crystal, symmetry, system, method, result
RuCo2Ni3Al6, "Pmm2, No. 25", "neutral Ru on the Co site (Ru_Co) (next to 8 Al, 3 Co and 3 Ni), periodic cell with 24 atoms", hybrid DFT (HSE06), DOS within ~0.4 eV of E_F 0.232 states/eV per atom; spin polarisation near the Fermi level 14.37 %
BaPdP, "P63/mmc, No. 194", "(11-20) surface, 6.2 Å thick", DFT-PBEsol, electron work function 3.0 eV